Task: estimate the LDA result for Ga4Cu3PdY2 [P-4m2].
Answer: density of states N(E) averaged over approximately EF ± 0.2 eV 0.502 states/eV per atom

Q: What does r²SCAN give for AlMn4Ti [F-43m] (under biaxial strain of -3% in the (111) plane)?
A: The optical reflectance for 589 nm light is 68.02 %, the index of refraction n for 589 nm light is 3.555, the absorption index k at 589 nm is 4.871, the index of refraction n for 193 nm light is 0.964 and the absorption index k at 193 nm is 2.598.

Q: What does PBEsol give for Sr4TeSe3 [I4/mmm]?
A: The ΔHf is -2.0 eV per atom.

Task: estimate the r²SCAN result for PbMo3Nb3Ge [R3].
Answer: volume 17 Å³ per atom

Q: What does MACE-MPA-0 (machine-learned potential) give for MgY5Mn3Ni3 [Imm2]?
A: The K0 is 56 GPa.

Q: What does PBEsol give for La2Y3LuO9 [P3m1]?
A: The calculated band gap Eg is 3.8 eV.

Q: What does PBEsol give for CoOsBa2O6 [Fm-3m] (remark: not the ground state)?
A: The K0 is 153 GPa.

Task: estimate the r²SCAN result for SnAuBa [P6_3/mmc] (remark: doubtful: it includes the strain energy of another functional's geometry).
Answer: ΔHf -0.8 eV per atom

Task: estimate the vdW-DF3-opt1 result for GeSb2Te4 [I-4m2].
Answer: ΔHf 0.0 eV per atom
Experiment gives GeSb2Te4 (phase not stated) a formation enthalpy of -0.136 eV/atom.

Q: What does AM05 give for Mo5V3 [P4/mmm]?
A: The density of states N(E) averaged over approximately EF ± 0.2 eV is 0.595 states/eV per atom.

Task: estimate the r²SCAN result for ZnMg3CsPAs2 [Pmm2] (under biaxial strain of -1% in the (010) plane).
Answer: lattice parameter along the a axis 4.233 angstrom, b 4.445 angstrom, cell length c 10.58 angstrom, volumetric mass density 3.772 g cm⁻³, nearest-neighbor distance averaged over all atoms 2.719 angstrom and shortest Zn–neighbor distance in the first coordination shell 2.475 angstrom

Task: estimate the PBEsol+D3(BJ) result for MgCa2O3 [P-3m1].
Answer: K0 132 GPa

Q: What does HSE06 give for CaMnRuSi2 [I-4m2] (spins 120° spiral)?
A: The density of states N(E) averaged over approximately EF ± 0.4 eV is 0.378 states/eV per atom and the largest single-site spin moment (m_max) is 3.408 μB.

Q: What does optB88-vdW give for AlCu6Ti5 [Immm] (remark: doubtful: it includes the strain energy of another functional's geometry)?
A: The ΔHf is -0.1 eV per atom.

Task: estimate the PBEsol result for InK4BrCl4 [Cm] (under biaxial strain of +2.4% in the (001) plane) (remark: doubtful).
Answer: average electron effective mass 0.65 m_0

Task: estimate the PBE0@PBE result for CdCO3 [R-3c] (at the lattice parameters of ZnCO3).
Answer: calculated band gap Eg 6.4 eV